First-principles data

Calculations on rhombohedral MnNi3O6 (R3) with r2SCAN+U yield a net magnetization of 0.10 Bohr magnetons per atom.
With r²SCAN, we obtain for monoclinic MnAg2O3 (C2/m) a net magnetization of 0.00 Bohr magnetons per atom.
With HSE, we obtain for LiNbO3 (R3) a net magnetization of 0.00 Bohr magnetons per atom.
With revTPSS, we obtain for tetragonal Os2RuZr6 (I4/mmm) a net magnetization of 0.00 Bohr magnetons per atom.
Calculations on triclinic PtFeKO4 (P-1) with r2SCAN+U yield a net magnetization of 0.00 Bohr magnetons per atom.
Calculations on monoclinic Sc3C4 (P2/c) with r²SCAN yield a net magnetization of 0.00 Bohr magnetons per atom.
Calculations on orthorhombic ZrTm2O5 (Cmcm) with r2SCAN0 (remark: 4f moments left out) yield a net magnetization of 0.00 Bohr magnetons per atom.
Calculations on Y4As3 (R-3m) with optB86b-vdW yield a net magnetization of 0.00 Bohr magnetons per atom.
Calculations on tetragonal Bi2YLi (P4/nmm) with r²SCAN yield a net magnetization of 0.00 Bohr magnetons per atom.
Calculations on triclinic IrRh3S6 (P-1) with r2SCAN+rVV10 yield a net magnetization of 0.00 Bohr magnetons per atom.
Calculations on Os3IrSi4 (R3) with r²SCAN (remark: the magnetic order is undecided) yield a net magnetization of 0.11 Bohr magnetons per atom.
With r²SCAN, we obtain for tetragonal Ga2BiO4 (I41/amd) a net magnetization of 0.00 Bohr magnetons per atom.
With r²SCAN, we obtain for tetragonal NiCa2LiN2 (P42/mnm) a net magnetization of 0.17 Bohr magnetons per atom.
Calculations on Ba4Rh6O19 (I23) with r²SCAN (remark: the magnetic order is undecided) yield a net magnetization of 0.41 Bohr magnetons per atom.
With r2SCAN+D4, we obtain for rhombohedral AlSiS (R-3m) a net magnetization of 0.00 Bohr magnetons per atom.
With r²SCAN, we obtain for Mg2ScO3 (P-3m1) (remark: the magnetic order is undecided) a net magnetization of 0.02 Bohr magnetons per atom.
With vdW-DF-cx, we obtain for hexagonal Os2Mo2N (P-6m2) a net magnetization of 0.00 Bohr magnetons per atom.
With r2SCANh, we obtain for orthorhombic Al2HgBiLiTe3 (Pmm2) a net magnetization of 0.00 Bohr magnetons per atom.
Calculations on NaHg8 (I4/mmm) with r²SCAN yield a net magnetization of 0.00 Bohr magnetons per atom.
Calculations on trigonal Be13Pt3LuLi (P3m1) with r²SCAN yield a net magnetization of 0.00 Bohr magnetons per atom.
With r²SCAN, we obtain for PdAgAu (I41/amd) a net magnetization of 0.00 Bohr magnetons per atom.
With HSE06+D3, we obtain for AgBiTeSe (R3m) a net magnetization of 0.00 Bohr magnetons per atom.
With GGA-PBEsol, we obtain for cubic Bi4Ba3O12 (Im-3m) a net magnetization of 0.00 Bohr magnetons per atom.
With rev-vdW-DF2, we obtain for orthorhombic SnNa (Cmcm) a net magnetization of 0.00 Bohr magnetons per atom.
Calculations on B1 SrO with r²SCAN yield a net magnetization of 0.00 Bohr magnetons per atom.
Calculations on orthorhombic GaNi2As (Pmn21) with GGA-PBEsol yield a net magnetization of 0.00 Bohr magnetons per atom.
With r²SCAN, we obtain for monoclinic Co2YSi2 (C2/m) (remark: the magnetic order is undecided) a net magnetization of 0.00 Bohr magnetons per atom.
With r²SCAN, we obtain for tetragonal W2Be3Gd2O12 (I41/acd) (remark: the magnetic order is undecided) a net magnetization of 0.00 Bohr magnetons per atom.
Calculations on orthorhombic Y2Bi12O26Te5Se2 (Fmm2) with r2SCAN+rVV10 yield a net magnetization of 0.00 Bohr magnetons per atom.
Calculations on Y2O2Te (I4/mmm) with r2SCANh yield a net magnetization of 0.00 Bohr magnetons per atom.
Calculations on orthorhombic Nb8TaO (Fmmm) with r²SCAN yield a net magnetization of 0.00 Bohr magnetons per atom.
With r2SCAN+rVV10, we obtain for monoclinic CsSbAs (C2/m) a net magnetization of 0.00 Bohr magnetons per atom.